{"compound": "cubic sodium tetraselenophosphate", "space_group": "#217", "method": "r²SCAN", "remark": "signs depend on the cell's orientation", "second-harmonic coefficient (d14) [pm/V]": 21.0}
{"compound": "MgZnS2", "space_group": "#156", "method": "r²SCAN", "remark": "signs depend on the cell's orientation", "piezoelectric strain coefficient (d15) [pC/N]": 8.7, "piezoelectric strain coefficient (d22) [pC/N]": 2.9, "piezoelectric strain coefficient (d31) [pC/N]": 2.6, "piezoelectric strain coefficient (d33) [pC/N]": -4.9}
{"compound": "SrPd(SeO3)2", "space_group": "#15", "method": "r²SCAN", "mean phonon frequency (Sr) [cm-1]": 122, "mean phonon frequency (Pd) [cm-1]": 189, "mean phonon frequency (Se) [cm-1]": 247, "mean phonon frequency (O) [cm-1]": 432}
{"compound": "ZnBeGe2N4", "space_group": "#82", "method": "r²SCAN", "rms displacement along one axis at 298 K (Zn) [Å]": 0.064, "rms displacement along one axis at 298 K (Be) [Å]": 0.071, "rms displacement along one axis at 298 K (Ge) [Å]": 0.053, "rms displacement along one axis at 298 K (N) [Å]": 0.061}